| formula | space group | system | functional | remark | result | observed |
|---|---|---|---|---|---|---|
| Na₂HCl | R3̄m | (112̄0) slab, 3.7 Å thick layer | HSE06@PBE | - | electron affinity 1.20 eV | - |
| NiAs-type SnAu | - | - | PW91 | - | calculated band gap 0.00 eV | band gap 0 eV (B8_1, a metal, no gap) |
| Ga₃In₃P₂As₄ | Pm | substitutional sulfur impurity at the phosphorus site (S_P) (next to 1 Ga and 3 In), 1 out of 4 | PBEsol | - | lattice constant a 7.156 Å; lattice constant b 4.116 Å; lattice constant c 10.09 Å; mean distance from the doped site to its 4 nearest neighbours 2.574 Å; change in volume per atom 1.308 % | - |
| TiSi5C6 | P3m1 | B substituting for C (site 1 of 6), 16.7% B | LDA | - | net spin moment of the cell 1 μB; largest spin moment on one atom 0.353 μB | - |
| SnMnCa | P4/nmm | (1 0 0) slab, 4.4 Å thick layer | r2SCAN | not the ground state | net magnetic moment 1.52 μB per atom | - |
| sodium indate | R3̄m | - | LDA | - | volume 12.0 Å³ per atom | - |
| Ba₆BiAgN₂ | P6̄m2 | - | PBEsol | doubtful: the cell and its end members may not have kept one structure | energy of mixing from BiBa3N and AgBa3N in the P63/mmc structure 23.09 meV/atom | - |
| TiZrSr₂O₆ | I4/m | - | HSE06+D3(BJ) | - | calculated band gap 4.39 eV | - |
| AlZnScO₄ | Imma | - | SevenNet-l3i5 (machine-learned potential) | - | bulk modulus 164 GPa | - |
| Ga₆Sb₄AsP | Cm | - | r2SCAN | - | volume 26.2 Å³ per atom | - |
| W₄SeTe₇ | Cm | neutral tungsten vacancy (V_W) (site 2 of 4), 24-site supercell | r2SCAN+rVV10 | - | mean outward shift of the defect site's first shell of neighbours -0.050 Å; largest shift of a host atom 0.381 Å | - |
| CSi₄ | C2/m | - | r2SCAN+rVV10 | - | density of states within about 0.4 eV of the Fermi level 0.075 states/eV per atom | - |